First-principles data

At the r²SCAN level, the (101) surface plane of tetragonal Sc4Cu3Ag (P4/mmm, tetragonal) (Cu-terminated, with Cu beneath and, on the other side, Sc-terminated, with Sc beneath) shows a mean surface energy of 1.67 J/m² and a mean tensile surface stress averaged over directions of 0.8 N/m.
According to r²SCAN, the (10-12) surface plane of hexagonal DyCuGe (P6_3mc, hexagonal) (Cu-terminated, with Ge and 2 Dy beneath and, on the other side, Ge-terminated, with Cu and 2 Dy beneath) has a mean surface energy of 1.34 J/m² and a mean tensile surface stress averaged over directions of 0.8 N/m.
At the r²SCAN level, the (20-1) surface plane of monoclinic Cs2U2O7 (C2/m, monoclinic) (O-terminated, with O and U beneath, from the bulk band edges) shows an ionization potential of 4.9 eV.
At the HSE06 level, the (011) surface plane of orthorhombic Cs2Au2SnS4 (Fddd, orthorhombic) (Cs-terminated, with S beneath, from the bulk band edges) shows an electron affinity of 1.9 eV.
At the r²SCAN level, the (010) surface plane of monoclinic Dy2O3 (Dy2O3-terminated, with Dy2O3 beneath) shows a surface energy of 1.7 J/m2.
At the r²SCAN level, a neutral Y vacancy in Y6N5 (C2/m) (site 8j at 0.24 0.17 0.25, Y-rich) shows a formation energy of 3.9 eV.
At the r2SCAN+rVV10 with HSE06 band edges level, a thulium dopant on a zinc site (TmZn) in orthorhombic ordered Mg0.5Zn0.5Se (Pmc2_1, orthorhombic) (remark: 4f levels left out) shows a transition level above valence band (+1/0) of 2.96 eV and a transition level below conduction band (+1/0) of 0.04 eV.
At the r²SCAN level, the (110) surface plane of monoclinic FeCr2Se4 (C2/m, monoclinic) (terminated by a half layer of Fe, with Se beneath) shows a surface energy of 0.8 J/m2.